{"formula": "α-cristobalite SiO2(101) with 4.9 single silanols per nm²", "case": "band of the umbrella of CH3 bonded to N (6 modes per cell) at the reacting site after the step Al-O-H* + Hf(NMe2)4 → Al-O-Hf(NMe2)3* + HNMe2 (earlier: AlMe3 monomer binds at O-H and loses Me as CH4, then H2O replaces the grafted group's Me with OH, releasing CH4 (twice)), 1.6 nm² cell", "xc": "r2SCAN+rVV10", "remark": "such values missed their lab check in r2SCAN+rVV10; the product may have lower forms", "lowest harmonic frequency in the band [cm⁻¹]": 1425, "harmonic wavenumber of the highest mode in the band [cm⁻¹]": 1456}